r2SCAN meta-GGA predicts that In2O [Pn-3m] (remark: without LO-TO splitting) has a top optical phonon of 326 cm-1.

EAM (force field) gives the Ni-Ag compound NiAg3 [#123] (-1% [110] uniaxial strain) (remark: without LO-TO splitting) a top optical phonon of 207 cm-1.

SevenNet-l3i5+D3(BJ) (machine-learned potential) gives Ga5P2As2Sb [Imm2] (remark: without LO-TO splitting) a top optical phonon of 337 cm-1.

PET-OMat-S (machine-learned potential) predicts that AsBrMg2 [#160] (under 4 GPa) (remark: without LO-TO splitting) has a top optical phonon of 345 cm-1.